First-principles data

| Formula | Symmetry | Case | Method | Remark | Result |
|---|---|---|---|---|---|
| Ta2N | P-31m | boron interstitial defect, energetically preferred kick-out site, B on the N site with the N atom pushed off-lattice, B coordinated by 6 Ta | DFT (r2SCAN) | - | smallest ħω of the three localized B modes in a rigid host lattice 90 meV; B LVM energy (middle of 3 modes, fixed host) 90 meV; highest B vibrational frequency ħω in the rigid-lattice approximation 94 meV |
| W2C | P-31m | tantalum interstitial defect | DFT (r2SCAN) | not checked against measurements; it pushes an atom of W off its site | dissolution energy of Ta, referenced to bulk Ta 5.27 eV |
| complex of one oxygen vacancy and 2 hydrogen atoms near the a-SiO2/a-InGaZnO4 interface | - | 5.6 angstroms inside the SiO2 (amorphous) from interface 2 | DFT (r2SCAN) | one site in one model; the passivant doesn't stay bonded at the defect; binding against interstitial H probably comes from the glass's unlike sites, not an attraction; includes a wider rearrangement of the stack; an unsure charge correction; its depth differs with its charge; not checked against measurements | Eb (positive = bound) vs. 2 isolated interstitial H atoms 4.1 Å into a-SiO2, EF at midgap of a-InGaZnO4 1.82 eV |
| protonolysis reaction GeH3OCH3(g) + CH3OH(g) → GeH2(OCH3)2(g) + H2(g) | - | - | transition-state theory with Eckart tunneling on PBE0-D3(BJ)//ωB97X-D3(BJ) | the same calculation in ωB97M-V missed its lab check on rates | log₁₀ of the rate coefficient in cm³ molecule⁻¹ s⁻¹ at 100 °C in the high-pressure limit -32.9; log₁₀ of the rate coefficient in cm³ molecule⁻¹ s⁻¹ at 200 °C in the high-pressure limit -29.1; log₁₀ of the rate coefficient in cm³ molecule⁻¹ s⁻¹ at 300 °C in the high-pressure limit -26.5; log₁₀ of the rate coefficient in cm³ molecule⁻¹ s⁻¹ at 400 °C in the high-pressure limit -24.7 |
| Ti5Si3 | P6_3/mcm | fluorine interstitial defect, energetically favored site, fluorine surrounded by 6 Ti, supplied by HF decomposition giving off H2 | PBEsol on rescaled r²SCAN geometries | not checked against measurements | solution energy without ZPE correction -1.14 eV; solution energy with zero-point vibrational energy (ZPVE) evaluated at the r2SCAN level -1.21 eV |
| amorphous InGaZnO_x (In/Ga/Zn molar ratio 5/1/3) | - | Zn atom (bonded to 5 O; 3.01 Å from the defect) at interstitial H (charge +1; as a hydroxyl; nearest metals Ga at 2.3 Å, In at 2.5 Å, Ga at 2.8 Å, In at 2.9 Å and Zn at 3.0 Å) | DFT (r2SCAN) | not checked against measurements; a learned potential made the glass; includes a lasting rearrangement of the glass; without the cell's charged background, about 0.2 eV higher per unit of positive charge; with the core hole its sign may differ | Zn 1s XPS binding energy shift (initial-state approximation) referenced to the mean of all Zn sites in the defect-free film -0.01 eV; initial-state contribution to the Zn 1s binding energy shift, referenced to the same atom with no defect present 0.37 eV |
| entrance-channel complex for gas-phase formation of CH3SiHClSiCl(CH3)CH3 from SiCl(CH3)3 and SiHCl by insertion | - | spin singlet | PBE0-D3(BJ)//ωB97X-D3(BJ) | not checked against measurements | enthalpy change from the free reactants at 298 K -42.7 kJ/mol |
| amorphous InGaZnO_x (In/Ga/Zn molar ratio 2/3/1) | - | O atom (bonded to 1 In and 2 Ga; 2.56 Å from the defect) at interstitial H (charge -1; as H on metal; nearest metals Ga at 1.9 Å, In at 1.9 Å, Ga at 3.0 Å, Ga at 3.2 Å and Ga at 3.3 Å) | DFT (r2SCAN) | not checked against measurements; a learned potential made the glass; usually not the lowest form at this charge; without the cell's charged background, about 0.2 eV higher per unit of positive charge; with the core hole its sign may differ | O 1s XPS binding energy shift (initial-state approximation) referenced to the mean of all O sites in the defect-free film 0.02 eV; initial-state contribution to the O 1s binding energy shift, referenced to the same atom with no defect present -0.26 eV |